At the PBEsol level, monoclinic Ga3In2P4Sb (Cm) (on the lattice of In2Al3P4Sb) shows a computed smallest direct gap of 0.571 eV.
According to PBEsol+D3(BJ), triclinic C22H10Cl4N2 (P-1) has a computed smallest direct gap of 1.453 eV.
In the lab, unstrained TlCl (CsCl structure, Pm-3m) shows a smallest direct gap of 3.41 eV (4.2 K, X6+ to X6-). At the GW (G0W0 from r2SCAN) level, B1 TlCl (-1% biaxial strain in the (110) plane) shows a computed smallest direct gap of 3.672 eV.
At the HSE06 level, CaB2F8 (P-3m1) (-0.8% biaxial strain in the (0001) plane) shows a computed smallest direct gap of 10.41 eV.
According to r2SCAN, triclinic Sr2Sb3AsP2 (P1) has a computed smallest direct gap of 0.574 eV.
At the ωB97X level, monoclinic Sn2ZrS2Se4 (Cm) (at 4 GPa) shows a computed smallest direct gap of 5.647 eV.
According to HSE06, CaGa4O7 (C2/c) (+0.5% uniaxial strain along [010]) has a computed smallest direct gap of 4.419 eV.
According to HSEsol, tetragonal Sr2CaPBi (P4/mmm) (at 1.5 GPa) has a computed smallest direct gap of 0.329 eV.
According to HSE12s, tetragonal Na2KAsO4 (I-42m) has a computed smallest direct gap of 6.001 eV.
At the HSE06 level, orthorhombic TlF (Cmcm) shows a computed smallest direct gap of 2.855 eV.
At the HSE06 level, monoclinic TaLaSr2O6 (C2/m) (-3% biaxial strain in the (001) plane, other dimensions held) shows a computed smallest direct gap of 5.481 eV, an elastic strain energy of 26.74 meV atom⁻¹ and an average in-plane stress (σ_xx + σ_yy)/2 (tensile > 0) of -9.631 GPa.
At the HSE06+D3 level, RuBi4I2 (I4/m) shows a computed smallest direct gap of 1.080 eV.
At the LDA level, orthorhombic Mg3TeSe2 (Immm) (+1% biaxial strain in the (010) plane) shows a computed smallest direct gap of 0.680 eV.
At the HSE12 level, orthorhombic ScOI (Pmmn) shows a computed smallest direct gap of 3.822 eV and a m_h* (harmonic average over directions) of 0.832 m_0.
According to LDA, tetragonal Sc2Sr2O5 (P4/mmm) (on the lattice of Sr2Lu2O5) has a computed smallest direct gap of 1.931 eV.
According to PBEsol+D3(BJ), C6H6N2O2Te (P-1) has a computed smallest direct gap of 2.255 eV.